{"compound": "Zr2Al", "space_group": "I4/mcm", "system": "averaged over orientations, single crystal with fully diffuse surfaces", "method": "r2SCAN + a Boltzmann size-effect model", "remark": "not checked against measurements; its bulk resistivity comes from a calculation that missed its lab check", "electrical resistivity at T = 295 K for a square cross-section interconnect line with 5 nm width [micro-ohm cm]": 71.8, "electrical resistivity at T = 295 K for a square cross-section interconnect line with 10 nm width [micro-ohm cm]": 58.0, "electrical resistivity at T = 295 K for a square cross-section interconnect line with 20 nm width [micro-ohm cm]": 51.4, "electrical resistivity at T = 295 K for a square cross-section interconnect line with 50 nm width [micro-ohm cm]": 47.7}
{"compound": "gaseous GaH(NMe2)2", "system": "name: bis(dimethylamido)hydridogallium", "method": "binary-encounter-Bethe (BEB) theory on Hartree-Fock orbitals with an ωB97M-V threshold", "remark": "not checked against measurements", "total electron-impact ionization cross section at 8 eV [Å²]": 0.0405, "total electron-impact ionization cross section at 10 eV [Å²]": 0.481, "total electron-impact ionization cross section at 12 eV [Å²]": 1.12, "total electron-impact ionization cross section at 15 eV [Å²]": 2.64, "total electron-impact ionization cross section at 20 eV [Å²]": 6.49, "total electron-impact ionization cross section at 30 eV [Å²]": 12.4}
{"compound": "bare m-ZrO2(-111) surface", "system": "ligand transfer O* + NbCl5 → O-NbCl4* + Cl*, which hands Cl to a top Zr atom (originally bonded to 6 O), cell area 1.33 nm²", "method": "r2SCAN+rVV10", "remark": "not checked against measurements", "E_ads before reaction (negative = bound) [eV]": -3.36, "E(product) − E(separated reactants) [eV]": -3.64}
{"compound": "NH2⁺ + WF3 + 2e⁻ fragmentation channel of gas-phase WF3(NH2) under electron impact", "method": "PBE0-D3(BJ)//ωB97X-D3(BJ)", "remark": "not checked against measurements; a ground state's spin is unsure", "thermochemical threshold Eth(0 K) [eV]": 14.64}
{"compound": "CH2CCHCCH2 adsorbed on the Mo (111) facet", "method": "RPBE//rev-vdW-DF2", "remark": "the same calculation in rev-vdW-DF2 missed its lab check", "formation energy (reference species: CH4(g), H2(g)) [eV]": 5.62}
{"compound": "the gas-phase dissociative electron attachment e⁻ + TaPhF4 → TaF4 + Ph⁻", "method": "ωB97M-V//ωB97X-D3(BJ)", "remark": "not checked against measurements", "thermochemical threshold Eth(0 K) [eV]": 2.39}
{"compound": "amorphous In-Ga-Zn oxide (In:Ga:Zn = 1:1:2)", "system": "O atom (bonded to 1 In, 1 Ga and 2 Zn; 2.96 Å from the defect) at an O vacancy holding one H (charge +1; as H on metal; the missing O was bonded to 1 Ga and 2 Zn; nearest metals Zn at 1.7 Å, Zn at 1.8 Å, Ga at 2.6 Å, Zn at 3.1 Å and Ga at 3.2 Å)", "method": "HSE06 on r2SCAN geometries", "remark": "such values missed their lab check; a learned potential made the glass", "C_Q(¹⁷O) [MHz]": 3.15}
{"compound": "Si3Ge (P-4m2) with As on 1.56% of the Ge sites (1.9×10²⁰ cm⁻³)", "system": "ordered alloy, periodic array of neutral dopants, at the undoped r2SCAN lattice, no spin-orbit coupling", "method": "TASK on r2SCAN geometries", "remark": "not checked against measurements", "energy of the conduction valley at 0.33 of the way from Γ to Z relative to the band edge (undoped host) [eV]": 0.254, "change on doping in the energy of the conduction valley at 0.33 of the way from Γ to Z relative to the band edge [eV]": 0.022}
{"compound": "an adlayer of RhCp on Rh(211)", "system": "1.78 nm² cell", "method": "r2SCAN+rVV10//rev-vdW-DF2", "remark": "not checked against measurements; lies above a mixture of thinner and denser layers in rev-vdW-DF2; the slab's lower magnetic state isn't used", "adsorbate formation energy averaged over the layer, 3.9 nm⁻², with chemical potentials set by Rh(s), CH4(g) and H2(g) [eV]": 5.20}
{"compound": "third transition state in the aqueous cleavage of the Si-O bond of SiF3-OSi(OH)3 (a cluster model of SiO2) by HF with H3O⁺", "system": "3 further explicit waters, etchant at 1 mol/L, its parts already together, associative path; at this point: H transfer", "method": "B3LYP-D4/C-PCM", "silicon–oxygen separation along the bond to the leaving group [Å]": 1.855, "magnitude of the imaginary frequency ν‡ [1/cm]": 504}
{"compound": "Ti_Zr in a stack of (010)-oriented m-ZrO2 between (001)-oriented TiN electrodes with an O excess of 5.5 nm⁻²", "system": "in the m-ZrO2 dielectric, 10.7 Å from the terminating plane of the electrode at interface 1, first shell of 7 O, density per area 9.2×10¹³ cm⁻²", "method": "LAK", "remark": "one site in one model", "equilibrium defect charge state at the electrode's Fermi level [e]": 0.00, "electron transfer to the electrode from the defect (QTAIM/Bader), number of electrons": -0.01, "Bader partial charge of Ti [e]": 2.40}
{"compound": "α-quartz SiO2", "system": "complex formed by a missing O atom and As at the Si position, net magnetization 1 μB (q = +2), 0 μB (q = +1), metastable geometry for q = +2", "method": "HSE06", "remark": "such energies were too low in their lab check", "vertical photoluminescence energy for electron capture at charge +2 [eV]": 5.87, "optical ionization energy (vertical) for hole detrapping from charge +2 [eV]": 1.95}
{"compound": "monoclinic HfO2", "space_group": "P21/c", "system": "Co on Hf's site, net spin 4 μB at charge +1 and 5 μB at charge 0, in a metastable form at charge +1", "method": "HISS", "remark": "the same atoms are lower as another defect; may be a broken-symmetry spin state; such values missed their lab check", "effective phonon frequency ħΩ for charge state +1 in the +1/0 configuration coordinate diagram [meV]": 27, "E_rel (q = 0, from the q = +1 geometry) [eV]": 1.44, "S (q = 0, from the q = +1 geometry)": 44, "effective phonon frequency ħΩ for charge state 0 in the +1/0 configuration coordinate diagram [meV]": 29, "PL band width W(0 K) for electron capture by the +1 state [eV]": 0.55}
{"compound": "MoP", "space_group": "#187", "system": "freestanding (0001) thin film (t = 4.93 nm), 31-atomic-layer slab, Mo termination on both surfaces, 300 K, current ∥ [11-20], atomic-sphere projection", "method": "r2SCAN", "fraction of the ballistic conductance carried by layer 1 from the top (Mo) [%]": 6.9, "fraction of the ballistic conductance carried by layer 2 from the top (P) [%]": 0.2, "fraction of the ballistic conductance carried by layer 3 from the top (Mo) [%]": 7.7, "fraction of the ballistic conductance carried by layer 4 from the top (P) [%]": 0.4, "fraction of the ballistic conductance carried by layer 5 from the top (Mo) [%]": 5.7, "fraction of the ballistic conductance carried by layer 6 from the top (P) [%]": 0.4}
{"compound": "one Cu adatom on strained W(110) (εxx = εyy = +1.5%)", "method": "transition-state theory on r2SCAN+rVV10", "remark": "not checked against measurements", "per-path rate constant for hopping in the lowest-barrier direction at 25 °C [s⁻¹]": 1.6e+06, "per-path rate constant for hopping in the lowest-barrier direction at 100 °C [s⁻¹]": 2.3e+07, "per-path rate constant for hopping in the lowest-barrier direction at 250 °C [s⁻¹]": 4.6e+08, "per-path rate constant for hopping in the lowest-barrier direction at 400 °C [s⁻¹]": 2.4e+09}
{"compound": "initially clean Ni(100) after adsorption of 16.7 S atoms per nm²", "system": "removal of one surface atom as Ni(g), cell area 0.96 nm²", "method": "r2SCAN+rVV10", "remark": "not checked against measurements; a rebuilt layer, which a real surface needn't reach; an upper bound; its electronic state is in doubt", "removal energy of the most easily removed site found, with surface species providing any ligands [eV]": 4.66}